- P₂SrZn (Pnma): DFT (r2SCAN) field gradient Vzz (Sr) 2.02 ×10²¹ V/m², field gradient's asymmetry (Sr) 0.24, quadrupole coupling size (Sr) 14.9 MHz, highest NQR line (Sr) 2.47 MHz, field gradient Vzz (Zn) 1.55 ×10²¹ V/m², field gradient's asymmetry (Zn) 0.09